| Crystal | System | Theory | Remark | Arrhenius activation energy of desorption of the gaseous product (250 °C) [eV] | Log10 of the rate constant of desorption of the gaseous product in s⁻¹ (250 °C) |
|---|---|---|---|---|---|
| a-SiO2 (4.1 OH/nm²) | reaction OH* + OctSH → C8H17S* + H2O (OctSH = 1-octanethiol), 2.90 nm² periodic slab, gas held at 10 Pa | transition-state theory on optB88-vdW//r2SCAN+rVV10 | not checked against measurements; one patch of a glass that a learned potential made; the slab has a lower form | 0.48 | 10.8 |
| a-Si3N4 surface bearing 4.3 NH2 groups and 4.3 NH groups per nm² | reaction N-H* + Ru(EtCp)(dmpd) → N-Ru(EtCp)* + Hdmpd (Ru(EtCp)(dmpd) = (2,4-dimethylpentadienyl)(ethylcyclopentadienyl)ruthenium), 1.16 nm² periodic slab, gas held at 10 Pa | transition-state theory on optB88-vdW//r2SCAN+rVV10 | not checked against measurements; its edge-sharing tetrahedra may be unusually reactive; one patch of a glass that a learned potential made; the slab has a lower form | 1.74 | 3.3 |